r2SCAN+rVV10 predicts that a C atom (in C6H6N; bonded to N and 2 C) of the adsorbed product of the step OH* + aniline → NHPh* + H2O on hydroxylated anatase TiO2(001) surface (4.7 terminal OH/nm²) (adsorbed at a surface density of 0.78 × 10¹⁴ per cm²) (remark: the real surface's full reconstruction is left out; the product may have lower forms) has a C-N bond distance of 1.38 Å, a d_C-C of 1.41 Å and a height z (z = 0 at the top heavy atom of the adsorbate-free surface) of 1.3 Å.
r²SCAN gives a C interstitial (C(i)) in wurtzite aluminium nitride (P63mc, No. 186) (charge state -2, Cs symmetry) a bond length r(C–N) in the defect centre of 1.535 Å and a net integrated spin magnetization of 0 Bohr magnetons.
r2SCAN+rVV10 predicts that a C atom (in C12H31MoN4; bonded to N and 3 C; one of 2 alike) of reacted Mo(NtBu)2(NMe2)2 (turned into C12H31MoN4 (with H from the slab, on O)) on amorphous SiO2 surface at a coverage of 4.1 OH per nm² (adsorbed at a surface density of 0.34 × 10¹⁴ per cm²) (remark: one small patch, and a learned potential made the glass; the surface is metastable, as it has a lower form; other products may be lower) has a C-N bond distance of 1.46 Å, a d_C-C of 1.53 Å and a height z (z = 0 at the top heavy atom of the adsorbate-free surface) of 2.7 Å.
PBEsol at r2SCAN's lattice predicts that a complex of a C-on-O substitution and a N-on-O substitution (C(O)–N(O)) in beta-gallium sesquioxide (defect charge +3, O site with CN = 3, C1 point symmetry) (remark: the structure may be metastable in r2SCAN) has a bond length r(C–N) in the defect centre of 1.296 Å.
r2SCAN+rVV10 predicts that a C atom (bonded to N and 3 C) of gaseous (tert-butylimido)tris(diethylamido)niobium (Nb(NtBu)(NEt2)3) (isolated gas-phase molecule) has a C-N bond distance of 1.44 Å and a d_C-C of 1.53 Å.
RPBE at r2SCAN's lattice predicts that a complex of a B-on-Si substitution and a C-on-N substitution (B(Si)–C(N)) in β-trisilicon tetranitride (q = +2, point group C1) has a bond length r(C–N) in the defect centre of 1.358 Å and an average distance between the defect B atom and 3 neighboring N atoms of 1.484 Å.